Calculated properties

SevenNet-l3i5 (machine-learned potential) predicts that a (100)-oriented t-ZrO2 surface (thickness t = 5.4 Å) has an E_surf of 1.53 J/m^2. In experiments on ZrO2 (tetragonal, P42/nmc), the mean surface energy is 0.9 J/m² (nanostructure, surface enthalpy, nanocrystalline samples, area from XRD crystallite size, oxide melt solution calorimetry).